First-principles data

Compound, Symmetry, Case, Theory, Longest distance from C to its first shell of neighbours [Å], Mean transverse strain [%]
Ge5C, P21, +1.5% uniaxial strain along [010], DFT-r2SCAN, 2.119, -0.954